DFT results

compound	case	functional	remark	electronic energy of the quartet relative to the doublet [eV]
gaseous CoCp(CO)(thf)⁺	doublet, cation of: carbonyl(cyclopentadienyl)(tetrahydrofuran)cobalt	B2GP-PLYP-D3(BJ)//ωB97X-D3(BJ)	spin-contaminated	0.45
gaseous Ni(allyl)(hfac)⁻	doublet, anion of: (allyl)(hexafluoroacetylacetonato)nickel	ωB97M-V//ωB97X-D3(BJ)	-	0.45